DFT results

Calculations on CaZn (space group Cmcm) with DFT-r2SCAN yield a highest phonon frequency ω_max of 184 cm-1, a centroid of the phonon DOS of 122 cm-1, a θD (from mean phonon frequency) of 234 K, a width of the widest forbidden frequency range between phonon bands of 0 cm-1, a vibrational energy at 0 K of 22.7 meV per atom and a constant-volume specific heat capacity at 298 K of 0.458 kJ/(kg K).
Calculations on B33 HfPt with DFT-r2SCAN yield a highest phonon frequency ω_max of 165 cm-1, a centroid of the phonon DOS of 113 cm-1, a θD (from mean phonon frequency) of 218 K, a width of the widest forbidden frequency range between phonon bands of 0 cm-1, a vibrational energy at 0 K of 21.1 meV per atom and a constant-volume specific heat capacity at 298 K of 0.130 kJ/(kg K).
With r2SCAN+rVV10, we obtain for lanthanum(III) selenide (space group #11) a highest phonon frequency ω_max of 239 cm-1, a highest LO phonon frequency at Γ of 239 cm-1, a centroid of the phonon DOS of 120 cm-1, a θD (from mean phonon frequency) of 230 K, a width of the widest forbidden frequency range between phonon bands of 0 cm-1 and a vibrational energy at 0 K of 22.3 meV per atom. Experimentally, La2Se3 (Th3P4 type, I-43d) has a Debye temperature of 240 K (calorimetric, from heat capacity at 70 K).
With r2SCAN+rVV10, we obtain for CsAuSe3 (space group #15) a highest phonon frequency ω_max of 242 cm-1, a centroid of the phonon DOS of 106 cm-1, a θD (from mean phonon frequency) of 204 K, a width of the widest forbidden frequency range between phonon bands of 66 cm-1, a vibrational energy at 0 K of 19.8 meV per atom and a constant-volume specific heat capacity at 298 K of 0.213 kJ/(kg K).
Calculations on ZnMnSeS (space group #160) with DFT-r2SCAN yield a highest phonon frequency ω_max of 325 cm-1, a highest LO phonon frequency at Γ of 325 cm-1, a centroid of the phonon DOS of 178 cm-1, a θD (from mean phonon frequency) of 342 K, a width of the widest forbidden frequency range between phonon bands of 38 cm-1 and a vibrational energy at 0 K of 33.1 meV per atom.
Calculations on GaAl2CrS6 (space group C2/c) with DFT-r2SCAN yield a highest phonon frequency ω_max of 518 cm-1, a highest LO phonon frequency at Γ of 518 cm-1, a centroid of the phonon DOS of 258 cm-1, a θD (from mean phonon frequency) of 495 K, a width of the widest forbidden frequency range between phonon bands of 20 cm-1 and a vibrational energy at 0 K of 48.0 meV per atom.
With DFT-r2SCAN, we obtain for Péligot's salt (potassium chlorochromate) a highest phonon frequency ω_max of 1045 cm-1, a highest LO phonon frequency at Γ of 1045 cm-1, a centroid of the phonon DOS of 325 cm-1, a θD (from mean phonon frequency) of 623 K, a width of the widest forbidden frequency range between phonon bands of 485 cm-1 and a vibrational energy at 0 K of 60.4 meV per atom.
Calculations on Cu4TiS4 (space group #121) with DFT-r2SCAN yield a highest phonon frequency ω_max of 455 cm-1, a highest LO phonon frequency at Γ of 455 cm-1, a centroid of the phonon DOS of 209 cm-1, a θD (from mean phonon frequency) of 400 K, a width of the widest forbidden frequency range between phonon bands of 106 cm-1 and a vibrational energy at 0 K of 38.8 meV per atom.
Calculations on BaV2O2F8 (space group #2) with r2SCAN+rVV10 yield a highest phonon frequency ω_max of 1122 cm-1, a highest LO phonon frequency at Γ of 1122 cm-1, a centroid of the phonon DOS of 332 cm-1, a θD (from mean phonon frequency) of 637 K, a width of the widest forbidden frequency range between phonon bands of 330 cm-1 and a vibrational energy at 0 K of 61.8 meV per atom.
Calculations on TaNiP (space group Pnma) with DFT-r2SCAN (remark: may be too low, without LO-TO splitting) yield a highest phonon frequency ω_max of 419 cm-1.
With DFT-r2SCAN, we obtain for FeAsO (space group #14) (remark: has imaginary modes; may be too low, without LO-TO splitting) a highest phonon frequency ω_max of 464 cm-1.
With r2SCAN+U+rVV10, we obtain for (VO)2F4·3H2O (space group C2/c) a highest phonon frequency ω_max of 3552 cm-1, a highest LO phonon frequency at Γ of 3552 cm-1, a centroid of the phonon DOS of 831 cm-1, a θD (from mean phonon frequency) of 1594 K, a width of the widest forbidden frequency range between phonon bands of 1347 cm-1 and a vibrational energy at 0 K of 154.5 meV per atom.